Simulation summary

crystal  space group  system  method  result  experimental value
YC₃N₅  #61  -  r2SCAN+rVV10  density 3.68 g/cm³; energy above competing phases 5 meV/atom; cohesive energy 6.32 eV/atom  -
K2Bi3Sc2TiOs3O18  P3  -  HSE06  density 7.48 g/cm³; energy above competing phases 71 meV/atom  -
TiGeNbTe4  Cm  -  r2SCAN+rVV10  density 6.57 g/cm³; energy above competing phases 182 meV/atom; cohesive energy 4.13 eV/atom; states at Fermi level 0.33 per eV per atom  -
PtSb₂S₄  #2  -  r2SCAN+rVV10  density 5.59 g/cm³; energy above competing phases 75 meV/atom; cohesive energy 3.74 eV/atom  -
Zr5O3  P21  -  r2SCAN  density 6.90 g/cm³; energy above competing phases 14 meV/atom; cohesive energy 6.82 eV/atom; states at Fermi level 0.22 per eV per atom  -
ScNbO₃ (scandium niobium oxide)  #2  -  r2SCAN  density 5.19 g/cm³; energy above competing phases 72 meV/atom; cohesive energy 6.97 eV/atom  -
Mg3FeInN4  P3m1  -  r2SCAN  density 4.54 g/cm³; energy above competing phases 67 meV/atom; cohesive energy 3.99 eV/atom  -
Ga₂MoO₅ (gallium molybdenum oxide)  #13  -  r2SCAN  density 6.20 g/cm³; energy above competing phases 161 meV/atom; cohesive energy 5.12 eV/atom  -
Zn2ZrGeN4  P-3m1  -  r2SCAN  density 6.38 g/cm³; energy above competing phases 298 meV/atom; cohesive energy 4.39 eV/atom  -
Ag₄CoS₃ (silver cobalt sulfide)  #7  non-spin-polarized  r2SCAN+rVV10  density 6.70 g/cm³; cohesive energy 3.57 eV/atom; states at Fermi level 0.048 per eV per atom  -
Fe2O3  C2/m  -  r2SCAN+U  density 4.70 g/cm³; energy above competing phases 103 meV/atom  Fe2O3 (hematite, R-3c): density 5.2 g/cm³ (298 K)
KTiO2  R-3m  -  r2SCAN  density 3.93 g/cm³; energy above competing phases 103 meV/atom; cohesive energy 5.39 eV/atom; states at Fermi level 0.22 per eV per atom  -
MgSn₁₈S₄₁ (magnesium tin sulfide)  #1  -  r2SCAN+rVV10  density 3.88 g/cm³; energy above competing phases 49 meV/atom; cohesive energy 3.65 eV/atom  -
CuIrO4  P21/c  -  r2SCAN  density 8.69 g/cm³; cohesive energy 4.45 eV/atom; states at Fermi level 0.321 per eV per atom  -
ZrSi₂N₄  #55  -  r2SCAN  density 4.58 g/cm³; energy above competing phases 287 meV/atom; cohesive energy 6.05 eV/atom  -
SnMoO₃ (tin molybdenum oxide)  #160  -  r2SCAN+rVV10  density 6.16 g/cm³; energy above competing phases 167 meV/atom; cohesive energy 5.32 eV/atom; states at Fermi level 0.31 per eV per atom  -
TaCO₄  #166  -  r2SCAN+rVV10  density 4.82 g/cm³; energy above competing phases 79 meV/atom; cohesive energy 6.84 eV/atom  -
YZn3GaBi4  P1  -  r2SCAN+rVV10  density 8.51 g/cm³; energy above competing phases 58 meV/atom; cohesive energy 2.74 eV/atom; states at Fermi level 0.17 per eV per atom  -
Hf₄NbC₄ (hafnium niobium carbide)  #87  -  r2SCAN  density 11.64 g/cm³; energy above competing phases 70 meV/atom; cohesive energy 7.83 eV/atom; states at Fermi level 0.46 per eV per atom  -
ReMnGe₂ (rhenium manganese germanide)  #4  -  r2SCAN  density 11.10 g/cm³; energy above competing phases 88 meV/atom; cohesive energy 4.62 eV/atom; states at Fermi level 0.46 per eV per atom  -
Cu4HfO4  P2/c  -  r2SCAN  density 7.24 g/cm³; energy above competing phases 86 meV/atom; cohesive energy 5.22 eV/atom  -
FeSi-type TcSi  -  -  r2SCAN  density 7.84 g/cm³; cohesive energy 5.99 eV/atom; states at Fermi level 0.682 per eV per atom  density 7.848 g/cm³ (X-ray)
RuS₆ (ruthenium sulfide)  #14  -  optB86b-vdW  density 3.33 g/cm³; energy above competing phases 176 meV/atom; states at Fermi level 0.16 per eV per atom  -
Mg₃MnScN₄ (magnesium manganese scandium nitride)  #13  -  r2SCAN  density 3.55 g/cm³; energy above competing phases 76 meV/atom; cohesive energy 4.58 eV/atom  -